Calculated properties

| crystal | case | theory | remark | result |
|---|---|---|---|---|
| BHF adsorbed on Mo(321) | - | rev-vdW-DF2 | - | net atoms-in-molecules (AIM) charge of the adsorbate -0.80 e; adsorption-induced work function shift Δφ for a surface area of 1.11 nm² per adsorbate 0.05 eV; highest unscaled harmonic adsorbate frequency ω_max 1642 cm-1 |
| adsorbed SiBrN(CH3)2 on silicon-terminated MoSi2(10-11) (hexagonal polymorph) | - | rev-vdW-DF2 | - | net atoms-in-molecules (AIM) charge of the adsorbate -0.44 e; adsorption-induced work function shift Δφ for a surface area of 1.07 nm² per adsorbate -0.62 eV; highest unscaled harmonic adsorbate frequency ω_max 3030 cm-1 |
| Sc(CH3)Cl2 on the Al/Sc-terminated (111) surface of Al3Sc | - | rev-vdW-DF2 | - | net atoms-in-molecules (AIM) charge of the adsorbate -0.55 e; adsorption-induced work function shift Δφ for a surface area of 1.16 nm² per adsorbate 0.07 eV; highest unscaled harmonic adsorbate frequency ω_max 2904 cm-1 |
| Ni(PF3)3 adsorbed on the Si-precovered (13.0 nm⁻²), Ni/Si-terminated (111) surface of NiSi | lateral cell area: 1.54 nm² | rev-vdW-DF2 | the search may have missed a lower arrangement of the layer | net atoms-in-molecules (AIM) charge of the adsorbate -0.24 e; adsorption-induced work function shift Δφ 0.14 eV; highest unscaled harmonic adsorbate frequency ω_max 853 cm-1 |
| SiSiSi on Ir(111) | - | rev-vdW-DF2 | an adsorbate's atoms are at most weakly bonded to each other; some starts fell apart, so it may be short-lived | net atoms-in-molecules (AIM) charge of the adsorbate 2.57 e; adsorption-induced work function shift Δφ for a surface area of 1.03 nm² per adsorbate -0.37 eV; highest unscaled harmonic adsorbate frequency ω_max 328 cm-1 |
| Ta(CH3)2Cl2 adsorbed on the Al-terminated Al3Ta(110) surface | - | rev-vdW-DF2 | - | net atoms-in-molecules (AIM) charge of the adsorbate -1.87 e; adsorption-induced work function shift Δφ for a surface area of 1.4 nm² per adsorbate -0.08 eV; highest unscaled harmonic adsorbate frequency ω_max 2982 cm-1 |
| HBr adsorbed on bare α-MoO3(010) | coverage 0.77 per nm², intact | r2SCAN+rVV10 | - | net QTAIM charge of the adsorbate 0.04 e; shift in the local vacuum level above the surface upon adsorption -0.08 eV |
| cyclo[CH2CH2CH2CH2CH2CH2CH2CH] surface species on rhodium (211) | - | rev-vdW-DF2 | - | net atoms-in-molecules (AIM) charge of the adsorbate -0.03 e; adsorption-induced work function shift Δφ for a surface area of 1.07 nm² per adsorbate -0.77 eV; highest unscaled harmonic adsorbate frequency ω_max 2971 cm-1 |
| MeOH adsorbed on 4H-SiC(0001), with one H on each top Si atom | molecular adsorption, coverage 1.02 nm⁻² | r2SCAN+rVV10 | - | net QTAIM charge of the adsorbate -0.02 e; shift in the local vacuum level above the surface upon adsorption 0.39 eV |
| O3 adsorbed on a free monolayer of h-BN | coverage 0.74 per nm², intact | r2SCAN+rVV10 | - | net QTAIM charge of the adsorbate -0.08 e; shift in the local vacuum level above the surface upon adsorption 0.05 eV |
| chain-C6 adsorbed on Al-terminated γ-TiAl(110) | chain-C6: a chain of bare carbon atoms | rev-vdW-DF2 | - | net atoms-in-molecules (AIM) charge of the adsorbate -5.83 e; adsorption-induced work function shift Δφ for a surface area of 1.37 nm² per adsorbate 0.02 eV; highest unscaled harmonic adsorbate frequency ω_max 1361 cm-1 |
| SiH3(NMe2) adsorbed on amorphous Si3N4 with 4.3 NH2 and 4.3 NH per nm² | molecular adsorption, coverage 0.86 nm⁻² | r2SCAN+rVV10 | one small patch, and a learned potential made the glass; the surface is metastable, as it has a lower form | net QTAIM charge of the adsorbate -0.02 e; shift in the local vacuum level above the surface upon adsorption 0.15 eV |
| GeH4 adsorbed on hydroxylated α-Al2O3(0001), with 15.3 bridging OH per nm² | coverage 0.73 per nm², intact | r2SCAN+rVV10 | - | net QTAIM charge of the adsorbate 0.01 e; shift in the local vacuum level above the surface upon adsorption 0.09 eV |
| Ru(cyclo[CCHCHCHCH]) adsorbed on Ru(0001) precovered with 3.9 CN per nm² | lateral cell area: 1.02 nm² | rev-vdW-DF2 | - | net atoms-in-molecules (AIM) charge of the adsorbate 0.41 e; adsorption-induced work function shift Δφ -1.21 eV; highest unscaled harmonic adsorbate frequency ω_max 3158 cm-1 |
| SiH2Cl2/Si(100)-p(2×2), clean surface with buckled dimers | molecular adsorption, coverage 0.85 nm⁻² | r2SCAN+rVV10 | at best metastable, as a reacted form is lower in r2SCAN+rVV10 | net QTAIM charge of the adsorbate 0.00 e; shift in the local vacuum level above the surface upon adsorption -0.31 eV |
| CHCHCCO on Cu(111) | - | rev-vdW-DF2 | - | net atoms-in-molecules (AIM) charge of the adsorbate -0.72 e; adsorption-induced work function shift Δφ for a surface area of 0.9 nm² per adsorbate -0.26 eV; highest unscaled harmonic adsorbate frequency ω_max 2986 cm-1 |